Crystal	System	Method	Remark	Energy relative to the polar orthorhombic Pca2_1 phase [meV per formula unit]
tetragonal (P42/nmc) ZrO2 co-doped with 6.25 at.% Y and 3.12 at.% Mo (cation basis)	σ = 0, single SQS configuration, Zr29Y2MoO64	r2SCAN	the same calculation in r2SCAN+rVV10 missed its lab check	3.2
orthorhombic antipolar Hf0.5Zr0.5O2 (space group No. 61, Pbca) containing barium on 6.25% and tantalum on 12.5% of its cation sites	σ = 0, single SQS configuration, Hf13Zr13Ta4Ba2O64	r2SCAN+rVV10	not checked against measurements	-19.1